First-principles data

Formula & Symmetry & Functional & Result & experimental value \\
\hline
Sc5Ge3 & P63/mcm & r2SCAN0 & length of lattice vector a 7.916 Å; c 5.889 Å & a = 7.939, c = 5.883 Å (Mn5Si3 type, x-ray diffraction) \\
pyrite-type PtSb2 & Pa-3 & vdW-DF-cx & length of lattice vector a 6.482 Å & a = 6.44 Å (pyrite type) \\
lithium hydride & Fm-3m, #225 & r2SCANh & formation energy from the elements -0.48 eV per atom & formation enthalpy = -90.5 kJ/mol (rock-salt, 298 K) \\
LiIn & Fd-3m & HSE & isotropic modulus of rigidity 20.3 GPa; isotropic Young's modulus 52.1 GPa; isotropic Poisson's ratio 0.281; C11 49.9 GPa; C12 34.6 GPa; C13 34.6 GPa & C11 = 56 GPa, C12 = 41.69 GPa (single crystal, 293 K, ultrasonic) \\